DFT results

GGA-PBEsol run on Zr2Ni2In in Cmmm, #65 finished: electronic DOS in a window of about ±0.2 eV centered on the Fermi energy = 0.713 states/eV per atom, Hill-averaged shear modulus G_H = 55.26 GPa, Young's modulus E in the Hill approximation = 144.3 GPa, ν_H = 0.306, isotropic aggregate V_P = 4.971 km s⁻¹, v_t (polycrystal) = 2.628 km s⁻¹
vdW-DF3-opt1 run on La3N2S in P-3m1, (11-20) surface, 3.8 Å film finished: electronic DOS in a window of about ±0.2 eV centered on the Fermi energy = 0.695 states/eV per atom
GGA-PBEsol run on Sc3Au2Ga4 in C2/m, (001) surface, 21.9 Å film finished: electronic DOS in a window of about ±0.2 eV centered on the Fermi energy = 0.498 states/eV per atom
r²SCAN run on C40 TiSi2 in P6222, #180, (0001) facet, 8.7 Å film finished: electronic DOS in a window of about ±0.2 eV centered on the Fermi energy = 0.436 states/eV per atom
HISS run on PdAgSn4 in P4/mmm, #123, (1 0 1) facet, 3.8 Å film (remark: doubtful) finished: electronic DOS in a window of about ±0.2 eV centered on the Fermi energy = 0.379 states/eV per atom
HSE06 run on Rh5AgIn4 in P4/mmm, (101) surface, 12.5 Å film finished: electronic DOS in a window of about ±0.2 eV centered on the Fermi energy = 0.282 states/eV per atom
r²SCAN run on Sr5Mg in R32, #155, (10-10) facet, 8.1 Å film finished: electronic DOS in a window of about ±0.2 eV centered on the Fermi energy = 1.166 states/eV per atom
BLYP run on V5Ge in Cmmm, #65, (1 0 0) facet, 6.2 Å film finished: electronic DOS in a window of about ±0.2 eV centered on the Fermi energy = 1.300 states/eV per atom